compound & system & method & remark & adsorption energy, defined as E(adsorbate/surface) − E(surface) − E(free adsorbate) [eV] \\
\hline
AlMe3 adsorbed on bare α-quartz SiO2(0001), closed by siloxane bridges & molecular adsorption, coverage 0.70 nm⁻² & ωB97M-V//r2SCAN+rVV10 & not checked against measurements; counts from the monomer, though the vapour can be largely dimers & -0.61 \\